First-principles data

SnV3O9 (Cc, monoclinic), temperature: 50 / hybrid DFT (HSE06) (remark: without scattering by spins) / lattice thermal conductivity in its best direction at 50 K by the Boltzmann equation in HSE06 9.02 W/(m K) / mean lattice thermal conductivity with one isotope of each element at 50 K by the Boltzmann equation in HSE06 7.74 W/(m K) / lattice thermal conductivity along a at 50 K by the Boltzmann equation in HSE06 8.79 W/(m K) / lattice thermal conductivity along b at 50 K by the Boltzmann equation in HSE06 7.10 W/(m K) / lattice thermal conductivity along c at 50 K by the Boltzmann equation in HSE06 7.12 W/(m K)